Formula, Symmetry, Case, Functional, Remark, Result
LaScSe3, "P21/m, no. 11", -, HSE06, -, volume 27.3 Å³/atom
RuNiLaGe2, "I-4m2, no. 119", "neutral Ge-on-Ni antisite, 25-atom simulation cell", r²SCAN, -, mean outward shift of the defect site's first shell of neighbours 0.222 Å; largest shift of a host atom 0.239 Å
CdZn6O7, C2, "N substituting for O (site 1 of 4), 7.14% N", MS-PBEl, -, net spin moment of the cell 1 μB; largest spin moment on one atom 0.453 μB
NiSeS(001) surface, "P213, no. 198", 5.7-Å-thick slab, r²SCAN, -, density of states within about 0.2 eV of the Fermi level 0.284 states/eV per atom
In2Au5(001) surface, "C2/c, no. 15", 3.8-Å-thick slab, AM05, doubtful: it includes the strain energy of another functional's geometry, surface energy 1.06 J/m2
Na3GaI4, I4/mmm, "Si substituting for Ga, 1 in 4", HSE06, doubtful, computed widest gap near the Fermi level 1.540 eV; net spin moment of the cell 1 μB; largest spin moment on one atom 0.536 μB
In5Hf6Sb(010) surface, "Cmmm, no. 65", 6.6-Å-thick slab, HSE06, -, density of states within about 0.2 eV of the Fermi level 0.700 states/eV per atom
BeLiAs(11-20) surface, "P63mc, no. 186", 3.8-Å-thick slab, HSE06, -, electron affinity 2.51 eV